Calculated properties

With r2SCAN+rVV10, we obtain for a surface O atom (bonded to 5 Mg, and to Ga of the adsorbate; 0.2 Å above the adsorbate-free surface's top heavy atom) beside intact adsorbed GaMe3 on bare MgO(100) (coverage 0.71 per nm²) a shortest O–Mg bond length of 2.16 angstrom, a distance from O to its farthest bonded Mg neighbor of 2.30 angstrom and an interatomic distance of the O-Ga bond (substrate to adsorbate) of 2.04 angstrom.